## tin selenide, freestanding sheet, +1% equibiaxial in-plane strain
revPBE results
remark: doubtful
m_e*: 0.21 m_e

## ordered TiSi₀.₇₅Ge₀.₂₅ in Cmmm
LDA results
a-axis lattice constant: 7.191 angstrom
b lattice parameter: 8.404 angstrom
c-axis lattice parameter: 3.745 angstrom
mass density: 5.111 g/cm³
nearest-neighbor distance averaged over all atoms: 2.587 angstrom
shortest Si–X distance (X in the first shell): 2.560 angstrom

## strontium zinc tungstate in P2₁/c, under biaxial strain of +1.5% in the (001) plane
PBE results
strain energy per atom: 2.727 meV atom⁻¹
average in-plane stress (σ_xx + σ_yy)/2 (tensile > 0): 2.311 GPa

## AlCNbTi in P-3m1, ordered P-3m1 structure with 17% unlike-atom pairs
r2SCAN results
near-Fermi-level density of states (DOS, window half-width ≈ 0.4 eV): 0.339 states/eV per atom
energy measured from that of the P-3m1 ordering with an unlike-pair fraction of 0%: -7.355 meV atom⁻¹